Simulation summary

Calculations on cubic CuRh₂O₄ (-0.75% uniaxial strain along [110]) with PBEsol yield a net magnetic moment μ of 0.11 μB per atom.
Calculations on LaVO₃ [#167] (on the lattice of LaNiO3) with r²SCAN yield a net magnetic moment μ of 0.40 μB per atom.
With TPSS, we obtain for RuCo₆Ni [#6] a net magnetic moment μ of 1.35 μB per atom.
With PBE, we obtain for TaTi3 [Fm-3m] a net magnetic moment μ of 0.31 μB per atom.